Simulation summary

r²SCAN gives CuAu-ordered Ga2SbAs (space group #115) (+2.25% biaxial strain in the (100) plane, other dimensions held) an E(ε) − E(0) of 11.57 meV/atom and a mean biaxial stress (tension positive) of 2.994 GPa.

PBE+D3(BJ) predicts that MoSeTe (space group #164) (+2% biaxial strain in the (0001) plane) has an E(ε) − E(0) of 9.443 meV/atom and a mean biaxial stress (tension positive) of 3.450 GPa.

SevenNet-l3i5 (machine-learned potential) predicts that RhCo2 (space group #164) (+2% biaxial strain in the (0001) plane) has an E(ε) − E(0) of 6.176 meV/atom and a mean biaxial stress (tension positive) of 4.356 GPa.

PET-OMAD-S (machine-learned potential) gives SrCu2Sb2 (space group #129) (-1% biaxial strain in the (001) plane) an E(ε) − E(0) of 1.403 meV/atom and a mean biaxial stress (tension positive) of -1.073 GPa.

revTPSS gives Pd3Ni3GeSi2 (space group P-6) (-3% biaxial strain in the (0001) plane) (remark: doubtful) an E(ε) − E(0) of 11.15 meV/atom.

PBE+D3(BJ) gives a 2D form of CuSnO2 (-1% uniaxial strain along a shortest lattice vector) an E(ε) − E(0) of 0.621 meV/atom and a σ2D (uniaxial, tensile positive) of -0.560 N/m.

SevenNet-l3i5 (machine-learned potential) gives Ga5Al3N8 (space group #8) (-1.5% uniaxial strain along [001]) an E(ε) − E(0) of 2.111 meV/atom and an applied uniaxial stress (σ > 0 for tension) of -3.966 GPa.

GGA-PBEsol predicts that HfO2 (space group P42/nmc) (-2% biaxial strain in the (001) plane) (remark: doubtful) has an E(ε) − E(0) of 17.76 meV/atom.

PET-OMat-S (machine-learned potential) predicts that GeSi2N4 (space group #11) (+2% uniaxial strain along [010]) has an E(ε) − E(0) of 6.066 meV/atom and an applied uniaxial stress (σ > 0 for tension) of 8.350 GPa.

PET-OMat-S (machine-learned potential) gives YInN2 (space group #123) (-2% biaxial strain in the (001) plane) an E(ε) − E(0) of 11.05 meV/atom and a mean biaxial stress (tension positive) of -6.660 GPa.

PET-MAD-S 1.6 (machine-learned potential) predicts that Zr5Al2C3 (space group R-3m) (-0.8% biaxial strain in the (11-20) plane) has an E(ε) − E(0) of 1.962 meV/atom and a mean biaxial stress (tension positive) of -2.304 GPa.

rigid-ion Morse (force field) gives SnSi2O6 (space group C222) (+1.5% biaxial strain in the (001) plane) an E(ε) − E(0) of 2.213 meV/atom and a mean biaxial stress (tension positive) of 1.401 GPa.